DFT-HSE06 run on SrNiAl2 in Cmcm, Tl substituting for Al, 1 in 16 finished: substitution energy = 0.71 eV
SOGGA run on ScZn2Ge in P4/mmm, Si dopant on a Ge site (Si_Ge), 1 in 8 (remark: doubtful: it includes the strain energy of another functional's geometry) finished: substitution energy = 0.07 eV
DFT-r2SCAN run on FePd3 in C2/m, Cd dopant on a Pd site (Cd_Pd) (site 3 of 3), 1 in 24 finished: substitution energy = -0.19 eV
PET-OMat-S (machine-learned potential) run on Nb4AlSnC2 in P-6m2, B dopant on a C site (B_C), 1 in 8 finished: substitution energy = 0.14 eV
DFT-PBEsol run on Cu2HgSiS3Te in Cm, Ga dopant on a Si site (Ga_Si), 1 in 4 finished: substitution energy = -0.05 eV
PET-MAD-S 1.6 (machine-learned potential) run on Hf2Pt3Se5Te5 in Cm, As dopant on a Se site (As_Se) (site 1 of 5), 1 in 10 (remark: doubtful: it includes the strain energy of another functional's geometry) finished: substitution energy = 0.41 eV
r2SCAN+SOC run on Hf5TiN6 in P-6m2, Sn dopant on a Ti site (Sn_Ti), 1 in 4 (remark: doubtful: it includes the strain energy of another functional's geometry) finished: substitution energy = 6.75 eV
DFT-r2SCAN run on SrSnS2 in Pmc21, P substituting for S (next to 4 Sn and 2 Sr), 1 in 16 (remark: doubtful: it includes the strain energy of another functional's geometry) finished: substitution energy = 1.76 eV
DFT-HSE06 run on Co2Al5 in P6_3/mmc, Sn dopant on an Al site (Sn_Al) (next to 10 Al and 3 Co), 1 in 20 finished: substitution energy = 1.22 eV
DFT-PBEsol run on CaLaRu2Sn2 in P4mm, Ga substituting for Sn (site 2 of 2), 1 in 8 finished: substitution energy = 0.15 eV
DFT-r2SCAN run on beta′-Mg9Si5, Li dopant on a Mg site (Li_Mg) (4-fold site), 1 in 18 finished: substitution energy = 0.00 eV
PET-OMat-S (machine-learned potential) run on MoSi2-type Au2Al in I4/mmm, Sn substituting for Al, 1 in 16 finished: substitution energy = 1.18 eV
DFT-PBEsol run on Sc6BSe5 in C2/m, Br substituting for Se (site 3 of 3), 1 in 15 finished: substitution energy = 1.01 eV
PET-OMat-S (machine-learned potential) run on Na2ZnSn2S6 in Fdd2, Sb dopant on a Sn site (Sb_Sn), 1 in 8 (remark: doubtful: the cell, or its vacuum, may be too small for this result) finished: substitution energy = 1.20 eV
DFT-PBEsol run on Zn2Mo3O8 in P6_3mc, Sn dopant on a Mo site (Sn_Mo), 1 in 6 (remark: doubtful: the cells may differ in a second way, such as a distortion that only some of them made, so their differences needn't come from the stated change) finished: substitution energy = 2.32 eV
DFT-PBEsol run on Sc4CuC2Sb in P-6m2, In dopant on a Sb site (In_Sb), 1 in 4 finished: substitution energy = 0.56 eV
r2SCAN+SOC run on La2ScRh4Si3 in C222, Cu dopant on a Rh site (Cu_Rh) (site 2 of 3), 1 in 12 (remark: doubtful: it includes the strain energy of another functional's geometry) finished: substitution energy = 1.83 eV
DFT-r2SCAN run on germanium(IV) selenide in I-42d, Sc dopant on a Ge site (Sc_Ge), 1 in 10 finished: substitution energy = -1.90 eV
DFT-HSE06 run on Y2Pd6P3 in P31m, Hf dopant on an Y site (Hf_Y), 1 in 6 (remark: doubtful: it includes the strain energy of another functional's geometry) finished: substitution energy = 1.75 eV
AM05 run on Ta4Pt5Ge5 in P1, Si dopant on a Ge site (Si_Ge) (9-fold site), 1 in 10 (remark: doubtful: it includes the strain energy of another functional's geometry) finished: substitution energy = -0.33 eV
DFT-HSE06 run on TaV3Mo4 in Pmmm, Ti dopant on a vanadium site (Ti_V) (site 1 of 2), 1 in 12 (remark: doubtful: it includes the strain energy of another functional's geometry) finished: substitution energy = 0.52 eV
DFT-HSE06 run on ScRhTe in F-43m, Pt substituting for Rh, 1 in 8 (remark: doubtful: it includes the strain energy of another functional's geometry) finished: substitution energy = 1.21 eV
DFT-HSE06 run on Y3Sc5N8 in C2/m, P substituting for N (site 1 of 4), 1 in 16 (remark: doubtful: it includes the strain energy of another functional's geometry) finished: substitution energy = 2.80 eV
DFT (LDA) run on 2H-niobium(IV) selenide in P6_3/mmc, Pt dopant on a Nb site (Pt_Nb), 1 in 8 (remark: doubtful: it includes the strain energy of another functional's geometry) finished: substitution energy = 1.97 eV
DFT-HSE06 run on Sr2CaPt4Ga3 in C222, Au substituting for Pt (site 3 of 3), 1 in 12 finished: substitution energy = 0.71 eV
DFT-HSE06 run on Ni4Ag3In3 in P-3m1, Pb dopant on an In site (Pb_In) (11-fold site), 1 in 9 finished: substitution energy = 0.25 eV
N12 run on Sr5Pd2In in Fmmm, La dopant on a Sr site (La_Sr) (3-fold site), 1 in 20 (remark: doubtful: it includes the strain energy of another functional's geometry) finished: substitution energy = -0.26 eV
DFT-PBEsol run on In3Ga2P4As in I-4m2, Sn dopant on an In site (Sn_In) (next to 2 As and 2 P), 1 in 9 (remark: doubtful: it relaxed to a cell whose proportions differ from the given one's by over 8%) finished: substitution energy = 1.05 eV
DFT-HSE06 run on MgAuIn in F-43m, Ag dopant on an In site (Ag_In), 1 in 16 (remark: doubtful) finished: substitution energy = 0.62 eV
DFT-r2SCAN run on Ir2Si in Pnma, Mn dopant on a Si site (Mn_Si), 1 in 8 finished: substitution energy = 1.02 eV
DFT-r2SCAN run on Ca5ZnO6 in C2/m, Na dopant on a Ca site (Na_Ca) (site 3 of 3), 1 in 20 finished: substitution energy = 4.82 eV
DFT-HSE06 run on Na2HgSnSe4 in I-4, Ga dopant on a Hg site (Ga_Hg), 1 in 4 (remark: doubtful: it relaxed to a cell whose proportions differ from the given one's by over 8%) finished: substitution energy = 0.01 eV